First-principles data

Formula, Symmetry, Functional, Remark, Result
ZrNbMn2, P4/mmm, DFT-PBEsol, -, density 8.327 g/cc; average distance from each atom to its closest neighbor 2.647 Å; unit-cell parameter a 3.078 Å; unit cell dimension c 6.190 Å; mean distance d_avg of the 8 nearest atoms from the Zr site 2.720 Å
C12H24N2Se2, P-1, rVV10, -, Hill-averaged shear modulus G_H 4.87 GPa; E_Hill 12.88 GPa; polycrystalline Poisson's ratio ν (Hill average) 0.324
Sc2NAs, R-3m, DFT (LDA), -, mean density of states in a window of roughly ±0.2 eV centred on E_F 0.280 states/eV per atom; mean carrier speed at the Fermi energy 5.309 10⁵ m/s
Pb3TeSeI2, Cm, SevenNet-0 (machine-learned potential), without LO-TO splitting, maximum zone-center phonon frequency (no LO-TO splitting) 121 cm^-1